Crystal  Space group  Case  Theory  Remark  Result
SnY$_{5}$Se$_{4}$(100) surface  No. 87  4.6 Å film  HSE06  -  theoretical band gap 0.00 eV
ZrAg$_{3}$KSe$_{4}$  No. 215  -  HSE06  -  theoretical largest energy gap near the Fermi level 2.131 eV; theoretical energy gap between occupied and unoccupied states 2.131 eV
zinc-blende LiBr  -  neutral Li vacancy ($\mathrm{V_{Li}}$), 54-atom cell  GGA-PBEsol  -  total magnetization of the cell 1 Bohr magnetons; maximum local spin moment 0.139 Bohr magnetons
Ge$_{4}$S$_{2}$SeTe  No. 11  -  GGA-PBEsol  -  lowest optical phonon frequency at Γ (imaginary shown as negative) -72.23 cm⁻¹
IrCu$_{3}$Ag$_{2}$Ni  No. 8  -  BLYP  doubtful: it includes the strain energy of another functional's geometry  E$_{f}$ 0.28 eV per atom
Pt$_{3}$HfMg$_{2}$(10$\bar{1}$0) surface  No. 164  3.9 Å film  r²SCAN+D3(BJ)-ATM  doubtful  work function 3.65 eV
LiO(001) surface  No. 62  15.4 Å film  r²SCAN  -  EA 2.06 eV
Au$_{5}$YLa$_{4}$(101) surface  No. 123  14.4 Å film  GGA-PBEsol  -  D(E) averaged from about 0.2 eV below to about 0.2 eV above E$_{F}$ 0.832 states/eV per atom
AlCu$_{2}$Ni$_{6}$Ca$_{3}$  No. 12  -  GGA-PBEsol  -  D(E) averaged from about 0.4 eV below to about 0.4 eV above E$_{F}$ 0.651 states/eV per atom
Bi$_{2}$SrO$_{4}$  No. 166  -  HSE06+D3  -  average volume per atom 19.5 Å^3/atom
UY$_{6}$O$_{12}$  No. 148  neutral Y self-interstitial ($\mathrm{Y_{i}}$), 38-atom cell  HSE06  -  theoretical energy gap between occupied and unoccupied states 1.383 eV; total magnetization of the cell 3 Bohr magnetons; maximum local spin moment 1.449 Bohr magnetons
Hg$_{6}$BeTe$_{7}$  No. 146  neutral Te vacancy ($\mathrm{V_{Te}}$) (site 2 of 3), 28-atom cell, from the pure elements  GGA-PBEsol  -  E$_{f}$ 2.10 eV